Simulation summary

low-density amorphous structure of InGaZnO4 at 4.75 grams per cubic centimetre, O atom (bonded to 1 In, 2 Ga and 1 Zn at 1.88 to 2.23 Å), defect-free quenched configuration #4 by LAK on r2SCAN geometries (remark: such values missed their lab check; a learned potential made the glass) → ¹⁷O NMR quadrupolar coupling parameter C_Q 3.71 MHz